We ran GW (G0W0 from r2SCAN) on SrYF5 [C2/c] and found that its calculated E_gap is 11.57 eV.